According to DFT (r2SCAN), the (010) face of Bi<sub>2</sub>ZnO<sub>4</sub> (space group C2/m, monoclinic) (6.8 Å film) has a surface energy of 0.60 J/m².